Within DFT (PBEsol), polar orthorhombic (Pca21) Hf0.5Zr0.5O2 with Ca on 6.25% of the cation sites and compensating vacancies on 3.12% of the O sites ((111) film at +2% biaxial strain, one quasi-random Hf15Zr15Ca2O62 cell, uniform polarization reversal with oxygen crossing the cation planes, through Pbcm) (remark: not checked against measurements) is found to have a switching barrier of 147.4 meV per formula unit, an energy of the reversed state relative to the start, with the dopants left in place of -0.9 meV per formula unit and a spontaneous polarization (half the charge switched along c) of 67.1 μC/cm².
The $\mathrm{Fe_{Ga}}$-$\mathrm{Mg_{Ga}}$ associate in GaN (charge 0, spin 2, about Cs symmetry, nucleus: N with 1 Fe at 1.93 Å and 3 Ga at 1.96 to 1.98 Å, 1.93 Å from the atom with the most spin) was studied in r2SCAN on HSE06 geometries, where its net spin on the atom (in its Voronoi cell) equals 0.143 electrons.
Within optB88-vdW//rev-vdW-DF2, the reaction SiBr* + H* → HBr* + Si* on Si/Ti-terminated C54-TiSi2(131) (axes a < b < c) (remark: not checked against measurements) is found to have a reaction energy (each species adsorbed separately) of 0.32 eV.
Within r2SCAN meta-GGA, the $\mathrm{O_{N}}$-$\mathrm{O_{N}}$ associate in h-BN (at the measured lattice, charge 0, C1 symmetry, atom: the defect's O with the longer distance to its nearest B, with 2 B as neighbours) is found to have a single-atom (Einstein) wavenumber (stiffest axis, with all other atoms held) of 950 cm-1, a single-atom (Einstein) wavenumber (middle axis, with all other atoms held) of 691 cm-1 and a single-atom (Einstein) wavenumber (softest axis, with all other atoms held) of 327 cm-1.